Calculated properties

Crystal, Symmetry, System, Theory, Cleavage energy Ecl [J/m²]
W2Se3S, Cm, "sheet, 2 layers", PBE+D3(BJ), 0.60
α-HgI2, P42/nmc, "sheet, 3 layers", PBE+D3(BJ), 0.24
Sb2SeTe2, #160, "sheet, N = 2 layers", PBE+D3(BJ), 0.51
WSTe, #160, "sheet, N = 3 layers", PET-MAD-S 1.6+D3(BJ) (machine-learned potential), 0.51
1T-PtSe2, #164, "sheet, N = 2 layers", PBE+D3(BJ), 0.71
BiAsSeTe2, #160, "sheet, N = 3 layers", PET-OMAD-S+D3(BJ) (machine-learned potential), 0.78
SnBiSbTe4, #160, "sheet, N = 2 layers", LDA, 0.30
MoWS4, #12, "sheet, number of layers: 1", MACE-MPA-0+D3(BJ) (machine-learned potential), 0.52
WMoSe4, #12, "sheet, N = 3 layers", LDA, 0.30
In2SeS, R3m, "sheet, 2 layers", PET-OMAD-S+D3(BJ) (machine-learned potential), 0.54
TiMo2VTe8, #6, "sheet, N = 2 layers", LDA, 0.38
WSSe, #160, "sheet, number of layers: 1", LDA, 0.22